Relaxed structures from a DFT study of these cases:
- a Si dangling bond (backed by three N) with added S near the interface of SiO2 on Si3N4
- a Si dangling bond (backed by three N) near the interface of SiO2 on Si3N4

They can include metastable forms and reference structures, such as a clean host or a free molecule. Learned potentials proposed many of the starting structures, and made any amorphous part.

A periodic cell (H10N81O75SSi97, charge +3), relaxed in r2SCAN:
264
Lattice="11.3 0 0 0 11.3 0 0.0291 0.0511 25.4063" pbc="T T T"
Si 6.893 8.621 0.139
O 6.289 10.136 0.087
Si 3.199 9.709 0.237
N 1.8 6.455 0.309
O 10.535 10.587 0.308
O 8.966 5.905 0.358
N 10.724 7.866 0.399
Si 9.614 2.232 0.647
O 4.999 5.928 0.734
N 4.189 8.346 0.68
O 11.059 2.929 0.937
N 1.686 9.247 0.864
Si 1.134 2.008 1.042
Si 6.114 4.786 1.029
N 3.786 11.103 1.093
Si 5.523 10.89 1.244
N 8.285 3.069 1.278
Si 3.466 3.811 1.303
Si 10.008 6.616 1.357
N 6.266 0.994 1.654
O 2.537 2.532 1.684
N 5.078 3.497 1.708
N 6.649 7.969 1.74
N 9.256 0.845 1.818
Si 1.513 6.116 1.92
Si 10.618 11.111 1.863
N 11.191 5.501 1.974
Si 7.78 1.574 2.078
N 0.664 0.88 2.226
Si 5.011 8.308 2.2
N 2.719 4.959 2.334
N 7.083 5.275 2.405
Si 1.291 9.164 2.545
Si 5.512 2.149 2.712
N 5.121 9.959 2.746
Si 8.009 3.884 2.763
N 10.98 9.758 2.848
Si 7.399 6.922 2.854
N 9.141 7.098 2.879
H 10.265 9.039 2.905
Si 3.719 11.005 2.876
H 3.792 6.491 3.041
N 1.462 7.52 3.055
N 7.063 2.541 3.412
Si 10.948 4.624 3.423
N 4.426 7.207 3.388
N 2.367 10.156 3.524
N 4.297 1.233 3.624
N 0.847 3.44 3.742
N 9.442 3.896 3.734
Si 0.66 1.713 3.812
Si 2.364 4.232 3.841
H 9.667 1.857 4.071
N 10.418 1.315 4.465
Si 9.638 6.74 4.516
N 6.784 7.364 4.517
N 11.125 5.988 4.629
N 2.399 5.655 4.742
Si 1.305 6.891 4.682
N 1.923 1.158 4.89
Si 5.165 7.052 4.9
N 3.434 3.511 4.996
Si 1.794 10.744 5.045
Si 3.507 1.84 5.077
H 7.414 2.441 5.192
N 8.418 5.598 5.201
Si 8.997 4.025 5.44
N 0.252 10.442 5.657
Si 10.24 0.347 5.804
N 9.238 7.845 5.817
S 5.598 9.883 5.82
Si 7.744 6.947 5.895
N 4.743 8.452 5.914
N 8.058 2.699 5.956
Si 3.284 4.968 5.963
N 4.844 5.719 6.023
N 1.731 7.671 6.196
H 10.854 4.983 6.332
N 2.827 10.189 6.345
N 8.918 10.674 6.362
N 10.158 4.308 6.638
N 4.2 1.471 6.658
Si 3.15 8.539 6.668
Si 9.456 9.101 6.915
Si 4.078 11.118 7.038
N 10.752 0.884 7.322
N 2.303 5.165 7.39
Si 5.772 5.27 7.429
N 6.978 6.611 7.411
Si 0.43 10.705 7.364
Si 7.463 2.468 7.542
N 6.038 3.533 7.609
Si 1.85 6.783 7.743
N 6.813 0.796 7.895
N 10.886 9.317 7.949
Si 8.094 10.899 7.881
N 7.992 9.104 7.995
Si 4.657 2.539 8.086
N 1.638 0.292 8.219
N 3.287 7.698 8.185
N 0.544 3.212 8.268
Si 10.213 3.852 8.256
Si 6.917 7.949 8.448
Si 0.496 1.544 8.457
N 8.897 2.754 8.533
Si 1.947 4.072 8.656
N 4.213 10.814 8.719
N 3.25 3.076 8.872
N 4.942 5.562 8.863
N 0.662 6.977 8.97
Si 5.674 0.354 9.233
Si 0.31 8.636 9.334
N 8.923 11.264 9.307
Si 4.332 7.039 9.436
Si 2.585 11.004 9.511
H 5.236 4.954 9.619
N 10.188 4.956 9.568
N 5.742 8.105 9.628
Si 9.39 1.579 9.707
N 5.099 1.85 9.679
N 1.751 9.549 9.902
N 11.089 1.382 10.032
N 1.697 4.822 10.183
H 9.398 4.842 10.191
Si 0.254 5.768 10.228
N 6.491 10.668 10.319
Si 3.582 2.317 10.443
N 2.432 1.022 10.719
Si 8.049 11.264 10.781
N 10.924 8.721 10.896
N 3.831 6.547 11.005
H 8.801 7.118 11.039
Si 5.881 9.212 10.992
N 8.414 1.673 11.085
Si 2.929 5.043 11.365
Si 0.636 0.919 11.451
Si 1.187 9.246 11.511
N 3.699 3.512 11.705
N 11.163 6.284 11.845
Si 9.979 7.591 11.791
O 7.079 8.799 12.008
N 4.452 9.226 11.951
Si 3.757 7.667 12.339
N 0.953 10.717 12.303
N 8.712 10.828 12.31
N 2.033 8.031 12.419
Si 9.081 1.244 12.599
N 10.784 1.653 12.652
O 2.238 5.441 12.784
O 5.613 4.78 12.912
Si 1.147 6.63 12.963
Si 7.463 9.992 13.1
N 6.094 11.1 13.076
Si 4.548 3.578 13.285
N 9.616 8.213 13.337
Si 4.605 10.293 13.383
O 5.418 2.273 13.608
H 10.231 8.983 13.587
O 3.25 11.163 13.576
N 4.667 7.081 13.743
O 8.041 1.676 13.782
Si 6.033 5.987 13.914
O 7.469 6.793 13.877
Si 1.686 10.774 13.857
Si 6.5 1.181 14.035
Si 0.135 1.94 14.196
O 1.263 3.082 14.18
O 0.814 6.888 14.528
O 3.626 3.788 14.636
Si 8.427 7.955 14.557
O 0.874 0.575 14.666
O 1.5 9.424 14.683
N 7.58 9.463 14.721
N 4.857 9.555 14.929
O 10.292 2.29 15.251
O 6.224 5.169 15.304
Si 4.517 7.919 15.262
O 6.359 0.538 15.529
Si 2.279 3.297 15.45
Si 1.517 8.021 15.483
Si 6.285 10.196 15.708
O 3.043 7.621 15.818
O 9.152 7.747 15.969
O 2.449 1.863 16.241
O 5.646 7.396 16.318
O 1.529 4.35 16.475
Si 6.34 5.961 16.715
Si 10.253 2.012 16.847
O 10.506 5.759 16.836
O 0.81 8.231 16.9
O 8.755 1.542 17.147
O 0.093 0.956 17.254
O 7.828 6.098 17.335
Si 9.317 6.767 17.25
O 6.141 9.932 17.295
Si 1.698 0.891 17.376
Si 0.224 4.657 17.444
O 1.98 10.567 17.467
O 10.607 3.351 17.647
O 5.451 5.12 17.721
Si 1.22 9.26 18.108
O 4.667 2.772 18.339
Si 7.962 1.784 18.528
O 7.265 3.247 18.538
O 6.826 0.694 18.708
O 2.251 1.572 18.739
Si 5.785 3.889 18.703
O 9.68 7.501 18.658
O 11.094 9.721 18.723
Si 5.819 10.765 18.661
O 4.36 0.146 18.776
O 0.627 5.142 18.918
Si 3.82 1.636 19.128
O 2.091 8.398 19.198
Si 9.978 8.854 19.52
O 9.04 1.513 19.693
O 8.561 9.594 19.733
O 6.025 9.836 19.974
O 5.723 4.582 20.154
O 3.838 6.543 20.185
Si 0.754 4.981 20.519
Si 2.518 7.461 20.469
O 3.94 2.11 20.666
O 1.839 3.8 20.745
Si 7.394 9.843 20.843
O 1.335 6.442 20.973
O 10.599 8.748 21.03
Si 4.837 5.586 21.051
Si 8.966 1 21.222
O 10.666 4.548 21.307
Si 3.147 3.232 21.507
O 7.682 11.318 21.5
O 10.253 0.086 21.575
O 2.924 8.455 21.704
O 5.815 6.51 21.931
O 8.947 2.412 22.028
O 3.997 4.537 21.972
O 7.339 8.687 21.984
Si 10.848 9.978 22.079
O 1.13 10.274 22.308
Si 10.05 3.53 22.445
O 2.682 2.437 22.819
Si 6.854 7.369 22.795
Si 2.196 9.226 22.902
O 11.276 2.625 22.98
O 8.117 6.442 23.24
O 10.164 9.481 23.462
Si 1.399 2.889 23.646
O 9.369 4.287 23.729
O 1.424 4.573 23.743
O 1.301 8.162 23.763
O 3.664 6.505 23.934
O 3.203 9.883 24.018
N 6.138 7.763 24.316
Si 8.342 5.332 24.401
Si 2.528 5.471 24.526
H 9.518 1.777 24.694
O 1.497 1.847 24.903
O 6.924 4.733 24.991
Si 4.72 7.132 25.012
Si 9.983 9.283 25.034
O 3.354 4.227 25.171
Si 1.079 7.975 25.338
O 8.461 8.919 25.309

A periodic cell (H10N81O75SSi97, charge +3), relaxed in r2SCAN:
264
Lattice="11.3 0 0 0 11.3 0 0.0291 0.0511 25.4063" pbc="T T T"
Si 6.895 8.6 0.109
O 6.28 10.108 0.062
Si 3.203 9.703 0.226
N 1.8 6.423 0.305
O 10.55 10.557 0.311
O 8.963 5.891 0.355
N 10.727 7.843 0.397
Si 9.619 2.195 0.641
N 4.183 8.317 0.638
O 4.999 5.887 0.695
O 11.063 2.893 0.928
N 1.7 9.217 0.872
Si 1.139 1.972 1.035
Si 6.11 4.747 1.011
N 3.782 11.086 1.09
Si 5.518 10.841 1.24
N 8.291 3.029 1.274
Si 3.464 3.77 1.298
Si 10.006 6.597 1.36
N 6.271 0.946 1.653
O 2.536 2.494 1.687
N 5.079 3.456 1.698
N 6.651 7.932 1.695
N 9.261 0.809 1.816
Si 1.515 6.084 1.918
Si 10.627 11.083 1.867
N 11.186 5.479 1.975
Si 7.781 1.534 2.075
N 0.668 0.851 2.225
Si 5.01 8.268 2.168
N 2.714 4.917 2.328
N 7.081 5.241 2.385
Si 1.307 9.136 2.556
Si 5.514 2.103 2.707
N 5.143 9.896 2.724
Si 8 3.849 2.751
Si 7.387 6.894 2.829
H 3.862 6.353 2.901
N 9.13 7.074 2.882
H 10.275 9.013 2.918
N 10.992 9.73 2.855
Si 3.749 10.948 2.877
N 1.461 7.489 3.049
N 4.439 7.098 3.285
N 7.064 2.507 3.405
Si 10.932 4.616 3.43
N 2.38 10.124 3.532
N 4.316 1.183 3.634
N 0.828 3.424 3.74
N 9.419 3.896 3.742
Si 0.668 1.695 3.804
Si 2.354 4.199 3.84
H 9.67 1.845 4.066
N 10.422 1.3 4.456
Si 9.627 6.757 4.532
N 6.765 7.309 4.476
N 11.104 5.981 4.632
N 2.381 5.625 4.736
Si 1.294 6.867 4.677
Si 5.122 7 4.827
N 1.933 1.145 4.88
N 3.415 3.473 5
Si 1.817 10.738 5.047
Si 3.526 1.802 5.086
H 7.408 2.418 5.207
N 8.429 5.603 5.261
Si 8.982 4.01 5.441
N 4.588 8.387 5.722
N 0.275 10.45 5.667
Si 10.253 0.339 5.799
N 9.199 7.876 5.817
Si 7.699 6.97 5.884
N 8.049 2.692 5.969
Si 3.275 4.942 5.955
N 4.835 5.661 5.976
N 1.677 7.67 6.175
H 10.857 4.97 6.313
N 2.861 10.199 6.347
S 5.676 9.487 6.404
N 8.939 10.695 6.392
N 10.164 4.294 6.63
Si 3.123 8.511 6.604
N 4.221 1.43 6.679
Si 9.429 9.103 6.97
Si 4.058 11.094 7.139
N 10.766 0.901 7.312
N 2.283 5.171 7.379
Si 5.75 5.327 7.413
N 6.873 6.733 7.359
Si 0.44 10.708 7.374
Si 7.447 2.486 7.56
N 6.037 3.565 7.621
Si 1.833 6.797 7.73
N 6.822 0.816 7.942
Si 8.13 10.93 7.924
N 10.899 9.331 7.96
Si 4.667 2.557 8.097
N 3.266 7.714 8.149
N 8.052 9.156 8.092
N 1.629 0.303 8.247
Si 6.648 8.251 8.175
N 0.529 3.232 8.271
Si 10.199 3.875 8.267
Si 0.487 1.558 8.473
N 8.887 2.785 8.547
Si 1.948 4.09 8.652
N 4.901 5.59 8.845
N 4.183 10.879 8.823
N 3.234 3.071 8.864
N 0.665 6.996 8.98
N 8.955 0.023 9.343
Si 5.678 0.4 9.285
Si 4.317 7.085 9.418
Si 0.312 8.652 9.35
H 5.24 5.005 9.601
N 10.193 4.971 9.572
N 5.683 8.176 9.584
Si 2.568 11.034 9.563
N 5.108 1.904 9.712
Si 9.378 1.643 9.75
N 1.744 9.571 9.931
N 11.086 1.438 10.05
H 9.348 4.98 10.128
N 1.694 4.83 10.183
Si 0.258 5.787 10.231
N 6.502 10.697 10.344
Si 3.573 2.348 10.455
N 2.408 1.063 10.756
Si 8.059 11.289 10.801
N 10.915 8.733 10.91
N 3.814 6.58 10.994
Si 5.878 9.214 10.963
N 8.4 1.708 11.123
H 8.792 7.112 11.066
Si 2.931 5.073 11.361
Si 0.63 0.955 11.474
Si 1.171 9.266 11.531
N 3.69 3.54 11.712
N 11.168 6.299 11.848
Si 9.969 7.598 11.799
O 7.067 8.815 12.006
N 4.454 9.245 11.954
Si 3.75 7.693 12.331
N 0.934 10.741 12.317
N 8.707 10.851 12.334
N 2.027 8.059 12.441
Si 9.069 1.267 12.63
N 10.774 1.68 12.671
O 2.243 5.466 12.784
O 5.609 4.794 12.91
Si 1.146 6.647 12.968
Si 7.447 10.003 13.097
N 6.083 11.117 13.092
Si 4.54 3.597 13.29
N 9.616 8.224 13.348
Si 4.596 10.302 13.379
O 5.407 2.289 13.618
H 10.24 8.985 13.605
O 3.235 11.156 13.598
N 4.667 7.096 13.739
O 8.03 1.691 13.816
Si 6.033 6.001 13.908
O 7.466 6.808 13.875
Si 1.666 10.785 13.872
Si 6.486 1.197 14.052
Si 0.131 1.964 14.211
O 1.264 3.099 14.188
O 0.802 6.892 14.533
O 3.623 3.807 14.646
Si 8.424 7.965 14.559
O 0.866 0.596 14.68
O 1.45 9.439 14.7
N 7.567 9.469 14.722
N 4.857 9.559 14.93
O 10.291 2.316 15.268
O 6.226 5.18 15.296
Si 4.509 7.922 15.262
O 6.342 0.548 15.545
Si 2.279 3.308 15.461
Si 1.497 8.03 15.486
Si 6.28 10.205 15.714
O 3.03 7.642 15.806
O 9.139 7.751 15.975
O 2.447 1.87 16.248
O 5.627 7.394 16.325
O 1.522 4.353 16.488
Si 6.33 5.96 16.713
O 10.49 5.751 16.837
Si 10.25 2.016 16.861
O 0.805 8.221 16.912
O 8.755 1.532 17.151
O 0.089 0.956 17.259
O 7.814 6.1 17.34
Si 9.305 6.764 17.252
O 6.14 9.926 17.297
Si 1.694 0.89 17.376
Si 0.213 4.658 17.454
O 1.974 10.563 17.465
O 10.602 3.349 17.671
O 5.44 5.103 17.705
Si 1.218 9.256 18.113
O 4.663 2.753 18.324
Si 7.956 1.775 18.529
O 7.259 3.237 18.526
O 6.819 0.686 18.714
O 2.248 1.561 18.742
Si 5.777 3.873 18.687
O 9.674 7.497 18.657
O 11.091 9.72 18.727
Si 5.814 10.755 18.666
O 4.354 0.13 18.777
O 0.617 5.152 18.924
Si 3.818 1.624 19.123
O 2.087 8.396 19.205
Si 9.973 8.849 19.516
O 9.032 1.506 19.696
O 8.557 9.594 19.724
O 6.022 9.823 19.977
O 5.712 4.565 20.137
O 3.833 6.531 20.179
Si 0.754 4.974 20.523
Si 2.517 7.452 20.472
O 3.946 2.102 20.659
O 1.841 3.791 20.735
Si 7.394 9.831 20.84
Si 4.832 5.569 21.038
O 1.336 6.434 20.983
O 10.589 8.734 21.026
Si 8.961 0.988 21.223
O 10.669 4.533 21.312
Si 3.146 3.219 21.499
O 7.679 11.303 21.503
O 10.249 0.073 21.571
O 2.93 8.442 21.707
O 5.823 6.489 21.908
O 8.944 2.399 22.032
O 3.998 4.522 21.966
O 7.351 8.664 21.971
Si 10.847 9.965 22.072
O 1.129 10.258 22.292
Si 10.056 3.511 22.447
O 2.681 2.416 22.807
Si 6.863 7.343 22.774
Si 2.195 9.217 22.899
O 11.277 2.595 22.974
O 8.121 6.415 23.232
O 10.175 9.468 23.458
Si 1.4 2.859 23.641
O 9.384 4.267 23.734
O 1.419 4.544 23.737
O 1.307 8.153 23.768
O 3.655 6.468 23.913
O 3.193 9.89 24.009
N 6.138 7.735 24.29
Si 8.348 5.309 24.399
Si 2.524 5.438 24.521
H 9.519 1.738 24.688
O 1.503 1.817 24.896
O 6.935 4.694 24.98
Si 4.718 7.098 24.982
Si 9.991 9.26 25.028
O 3.343 4.189 25.167
Si 1.085 7.948 25.339
O 8.464 8.904 25.283

A periodic cell (H10N81O75SSi97, net moment 1 μB), relaxed in r2SCAN:
264
Lattice="11.3 0 0 0 11.3 0 0.0291 0.0511 25.4063" pbc="T T T"
O 6.296 10.151 0.11
Si 6.866 8.631 0.228
N 1.789 6.472 0.334
Si 3.207 9.739 0.294
O 10.504 10.592 0.316
O 8.997 5.903 0.364
N 10.714 7.868 0.422
Si 9.627 2.256 0.681
O 4.989 5.934 0.779
N 4.181 8.37 0.795
O 11.081 2.949 0.932
N 1.671 9.27 0.87
Si 1.15 2.016 1.048
Si 6.121 4.811 1.073
N 3.763 11.163 1.065
Si 5.5 10.928 1.249
N 8.301 3.104 1.284
Si 3.475 3.835 1.311
Si 10.008 6.62 1.406
N 6.262 1.052 1.597
O 2.553 2.544 1.656
N 5.086 3.525 1.71
N 9.258 0.87 1.82
N 6.628 7.971 1.817
Si 10.617 11.128 1.879
N 11.202 5.507 1.996
Si 1.524 6.132 1.955
Si 7.77 1.6 2.068
N 0.676 0.883 2.212
N 2.716 4.965 2.329
N 7.106 5.29 2.425
Si 5.03 8.425 2.351
Si 1.306 9.193 2.57
Si 5.513 2.168 2.708
Si 8.033 3.898 2.797
N 10.984 9.772 2.85
N 5.201 10.064 2.754
Si 7.395 6.933 2.945
N 9.15 7.112 2.9
Si 3.758 11.03 2.868
H 10.271 9.056 2.955
N 1.476 7.542 3.072
N 7.068 2.553 3.405
Si 10.978 4.609 3.447
H 3.595 6.934 3.465
N 2.394 10.179 3.508
N 4.288 1.287 3.605
N 0.881 3.421 3.738
N 9.489 3.843 3.733
N 4.407 7.494 3.674
Si 0.705 1.69 3.829
Si 2.386 4.241 3.842
H 9.717 1.848 4.089
N 10.461 1.27 4.448
Si 9.655 6.714 4.54
N 11.158 5.987 4.637
N 6.826 7.379 4.585
N 2.414 5.666 4.729
Si 1.334 6.912 4.721
N 1.96 1.135 4.904
N 3.441 3.526 4.989
Si 3.526 1.861 5.097
N 8.432 5.546 5.114
Si 5.24 7.199 5.14
Si 1.888 10.706 5.092
H 7.399 2.456 5.219
Si 9.028 4.011 5.456
N 0.326 10.396 5.663
Si 10.279 0.287 5.778
S 5.93 10.553 5.825
Si 7.789 6.838 5.931
N 9.277 7.759 5.868
N 8.057 2.704 5.968
Si 3.297 4.982 5.963
N 4.849 5.687 6.038
N 1.839 7.68 6.217
N 3.017 10.127 6.286
N 8.946 10.638 6.285
H 10.86 4.983 6.36
N 5.064 8.286 6.555
N 4.156 1.537 6.693
N 10.179 4.29 6.651
Si 3.321 8.514 6.809
Si 9.329 9.058 6.934
Si 4.256 11.131 6.953
N 10.747 0.847 7.302
N 2.272 5.15 7.376
Si 5.782 5.261 7.443
N 6.999 6.532 7.406
Si 0.378 10.637 7.371
Si 7.471 2.496 7.567
N 6.054 3.541 7.652
Si 1.82 6.771 7.746
Si 7.919 10.861 7.697
N 7.761 9.095 7.816
Si 6.374 8.11 7.901
N 6.801 0.906 7.97
N 10.802 9.277 7.958
Si 4.671 2.542 8.103
N 1.638 0.21 8.158
Si 10.254 3.796 8.248
N 0.582 3.151 8.286
N 3.174 7.661 8.321
Si 0.527 1.487 8.414
N 8.934 2.718 8.51
Si 1.953 4.052 8.646
N 4.229 10.84 8.683
N 3.263 3.083 8.899
N 4.898 5.529 8.865
N 0.59 6.941 8.955
N 8.854 11.154 9.151
Si 5.665 0.376 9.25
Si 0.262 8.6 9.314
Si 2.604 10.963 9.441
Si 4.294 7 9.458
N 5.617 8.13 9.482
Si 9.396 1.44 9.569
N 10.211 4.868 9.59
H 5.266 4.962 9.62
N 5.09 1.857 9.733
N 1.72 9.534 9.882
N 11.079 1.247 9.971
N 1.702 4.82 10.18
H 9.382 4.788 10.16
Si 0.24 5.733 10.217
N 6.463 10.635 10.3
Si 3.562 2.292 10.436
N 2.414 0.985 10.682
Si 8.058 11.157 10.656
N 10.913 8.685 10.898
Si 5.859 9.136 10.857
N 8.435 1.56 10.971
N 3.853 6.491 11.049
H 8.794 7.062 11.046
Si 0.643 0.855 11.377
Si 2.917 5.016 11.369
Si 1.181 9.211 11.48
N 3.667 3.476 11.728
Si 9.973 7.547 11.774
N 11.159 6.249 11.851
O 7.03 8.733 11.943
N 4.455 9.181 11.919
N 8.704 10.74 12.223
Si 3.758 7.64 12.331
N 0.945 10.675 12.288
N 2.031 8.009 12.42
Si 9.078 1.157 12.482
N 10.778 1.594 12.598
O 2.222 5.409 12.798
O 5.614 4.747 12.934
Si 1.142 6.609 12.951
Si 7.432 9.94 13.004
N 6.083 11.068 13.037
Si 4.537 3.544 13.264
N 9.623 8.169 13.332
Si 4.603 10.255 13.323
H 10.184 8.994 13.523
O 3.256 11.141 13.539
O 5.42 2.252 13.604
O 8.05 1.624 13.678
N 4.658 7.057 13.761
Si 1.694 10.751 13.815
Si 6.016 5.97 13.918
O 7.466 6.758 13.902
Si 6.513 1.146 13.964
Si 0.113 1.893 14.134
O 1.215 3.067 14.17
O 0.828 6.876 14.531
Si 8.42 7.952 14.53
O 0.895 0.562 14.639
O 3.612 3.753 14.627
O 1.519 9.426 14.693
N 7.571 9.45 14.655
N 4.845 9.554 14.906
O 10.27 2.222 15.208
O 6.199 5.166 15.328
Si 4.517 7.925 15.253
Si 2.253 3.287 15.413
O 6.392 0.535 15.48
Si 1.527 8.017 15.469
Si 6.287 10.194 15.639
O 3.049 7.625 15.842
O 9.121 7.777 15.973
O 2.433 1.867 16.235
O 5.638 7.41 16.336
O 1.518 4.352 16.448
Si 6.334 5.977 16.718
Si 10.244 2.003 16.803
O 10.499 5.785 16.821
O 0.81 8.233 16.892
O 8.75 1.551 17.147
Si 9.307 6.791 17.238
O 6.163 9.959 17.25
O 0.085 0.966 17.261
O 7.827 6.104 17.339
Si 1.693 0.896 17.363
Si 0.211 4.665 17.403
O 1.97 10.573 17.476
O 10.581 3.365 17.575
O 5.468 5.142 17.755
Si 1.216 9.256 18.099
O 4.685 2.793 18.359
Si 7.975 1.791 18.536
O 7.28 3.256 18.578
Si 5.834 10.773 18.62
O 6.834 0.707 18.708
O 2.26 1.576 18.726
Si 5.802 3.911 18.732
O 9.679 7.505 18.661
O 11.092 9.713 18.733
O 4.376 0.162 18.753
O 0.606 5.122 18.89
Si 3.828 1.646 19.122
O 2.093 8.403 19.194
Si 9.981 8.848 19.54
O 9.058 1.497 19.693
O 8.56 9.578 19.762
O 6.031 9.841 19.938
O 5.734 4.606 20.183
O 3.836 6.558 20.201
Si 0.74 4.978 20.493
Si 2.507 7.47 20.475
O 3.929 2.116 20.664
O 1.839 3.81 20.713
O 1.317 6.443 20.936
Si 7.374 9.844 20.852
O 10.606 8.744 21.047
Si 4.835 5.608 21.08
Si 8.97 0.994 21.229
O 10.651 4.55 21.276
Si 3.131 3.243 21.503
O 7.669 11.328 21.487
O 10.243 0.068 21.595
O 2.889 8.456 21.715
O 8.952 2.414 22.017
O 3.984 4.545 21.969
O 5.796 6.532 21.97
O 7.28 8.71 22.006
Si 10.839 9.962 22.126
Si 10.037 3.552 22.445
O 1.119 10.266 22.352
O 2.655 2.453 22.805
Si 6.814 7.401 22.867
O 11.277 2.671 22.974
Si 2.186 9.207 22.952
O 8.096 6.487 23.272
O 10.128 9.468 23.487
Si 1.395 2.927 23.667
O 9.333 4.326 23.689
O 1.436 4.611 23.735
O 1.269 8.149 23.781
O 3.665 6.548 23.986
O 3.215 9.833 24.049
Si 8.331 5.363 24.431
N 6.107 7.787 24.38
Si 2.528 5.503 24.562
H 9.533 1.82 24.716
O 1.486 1.867 24.893
O 6.915 4.771 25.009
Si 4.694 7.171 25.115
Si 9.958 9.273 25.078
O 3.349 4.241 25.168
O 8.439 8.89 25.341
Si 1.069 7.992 25.373
